r2SCAN run on PdK2Br3Cl in Amm2 finished: optical transition energy (median) = 8.325 eV
PBEsol run on AlIrZrBe in F-43m finished: optical transition energy (median) = 2.700 eV
HSE06+BSE run on ZnSnSi2O6 in R3 finished: optical transition energy (median) = 7.789 eV
r2SCAN run on Sn2Ca3GeF18 in R32, lattice parameters set to Sr3Sn2GeF18 values finished: optical transition energy (median) = 13.94 eV
PBEsol run on AlLaSe2 in Cm, P = 3 GPa finished: optical transition energy (median) = 2.268 eV
TASK run on SeO2 in Pmc21 finished: optical transition energy (median) = 8.248 eV
TM run on Bi2AlS4I in C2/m finished: optical transition energy (median) = 4.013 eV
mBJ run on ZrSeTe in I212121, ε_[010] = +1%, uniaxial finished: optical transition energy (median) = 3.816 eV
Hartree-Fock run on CuGa4AlTe8 in P-42m, -3% uniaxial strain along [001] finished: optical transition energy (median) = 10.17 eV
BEEF-vdW run on tantala (Ta2O5) in Pnma finished: optical transition energy (median) = 7.105 eV
rev-vdW-DF2 run on beta-GaSe in P63/mmc, +1% uniaxial strain along [0001] finished: optical transition energy (median) = 4.321 eV, strain energy per atom = 0.116 meV/atom, axial stress under uniaxial loading (tensile positive) = 0.304 GPa
PBEsol run on PtTiSr2O6 in Fm-3m finished: optical transition energy (median) = 5.560 eV